DFT results

ZrTi3VN5 in I4mm was studied in RPBE, where its magnetic moment equals 0.10 Bohr magnetons per atom. FeVO4 in #65 was studied in LAK, where its magnetic moment equals 0.35 Bohr magnetons per atom.